CN3Ti8 (#21), at 12 GPa | LDA | density of states within about 0.4 eV of the Fermi energy: 0.501 states/eV per atom
Pd-Au-In-Sn compound Pd2Au2In3Sn (#38) | PBEsol | density of states within about 0.4 eV of the Fermi energy: 0.343 states/eV per atom